Calculated properties

titanium vanadium oxide TiV₂O₇ (Pa3̄, cubic); DFT-r2SCAN; calculated density 2.77 g/cc; E_hull (compound itself excluded from the hull) -18 meV per atom; E_coh 6.14 eV per atom
Co₈Pd intermetallic (I4/mmm, tetragonal), isolated Mg impurity; DFT-r2SCAN; dissolution energy of magnesium 0.32 eV; magnesium solution energy E_sol at saturation 2.17 eV; misfit volume of Mg 4.8 Å^3
Y2Ge2O7 (P-1); DFT-r2SCAN; rigidity modulus 55 GPa; elastic modulus 145 GPa
hafnium silicide Hf₃Si₂ (P4/mbm, tetragonal), (201) surface; DFT-PBEsol; surface energy 2.22 J/m2
mercury indium selenide HgIn₂Se₃ (C2/m, monoclinic); r2SCAN+rVV10; calculated density 5.90 g/cc; E_hull (compound itself excluded from the hull) 55 meV per atom; E_coh 2.85 eV per atom
indium gallium vanadium nitride In₇Ga₂₄VN₃₂ (P4̄3m, cubic); r2SCANh; heat of formation -0.50 eV per atom
SrBi2O6 (P-31m); HSE06 with spin-orbit coupling; calculated band gap 2.81 eV [expt.: band gap = 1.93 eV (PbSb2O6 type)]
Sr₂Ni intermetallic (Pnma, orthorhombic); DFT-r2SCAN; bulk modulus B 15 GPa